corundum-type Ga2O3, zirconium at the gallium position (Zr_Ga), q = +1 by r2SCAN -> distance from Zr to O (the 3 nearest O) 2.01 Å, stretching force constant between Zr and O (the 3 nearest O) 12.3 eV/Å², distance from Zr to O (the 4th to 6th nearest O) 2.16 Å, stretching force constant between Zr and O (the 4th to 6th nearest O) 4.4 eV/Å²